When beryllium substituting for gallium in hexagonal GaN (net charge -1 per defect, number density 1 x 10^20/cm^3, scattering by free charge carriers excluded) is calculated with r²SCAN + T-matrix and Boltzmann transport (remark: this method missed its lab check on dopants that give free carriers), the mean phonon-defect scattering rate from the mass change alone (1 THz) is 0.033 ns⁻¹, the mean phonon-defect scattering rate from the mass change alone (1.5 THz) is 0.16 ns⁻¹, the mean phonon-defect scattering rate from the mass change alone (2 THz) is 0.48 ns⁻¹, the mean phonon-defect scattering rate from the mass change alone (3 THz) is 2.2 ns⁻¹, the mean phonon-defect scattering rate from the mass change alone (4 THz) is 6.8 ns⁻¹ and the mean phonon-defect scattering rate from the mass change alone (6 THz) is 44 ns⁻¹.